First-principles data

According to SCAN+rVV10, PbGe4SiN8 [I-4] has a mean electron mass of 0.20 electron masses.